DFT results

rev-vdW-DF2//r2SCAN+rVV10 gives the reaction SiMe3(NMe2) → SiMe3* + NMe2* (SiMe3(NMe2) = (dimethylamino)trimethylsilane) on amorphous HfO2 with 6.7 F per nm² (1.19 nm² cell) (remark: not checked against measurements; one patch of a glass that a learned potential made; the slab has a lower form) a reaction energy to the adsorbed products, relative to the separated reactants of -0.96 eV. r2SCAN+rVV10 gives the reaction Ru(PhEt)(Et-chd) → C16H21Ru* + H* (by C-H scission; Ru(PhEt)(Et-chd) = (1-ethyl-1,4-cyclohexadiene)(ethylbenzene)ruthenium) on clean tungsten (110) surface (supercell area of 1.13 nm²) (remark: not checked against measurements) a reaction energy to the adsorbed products, relative to the separated reactants of -6.16 eV.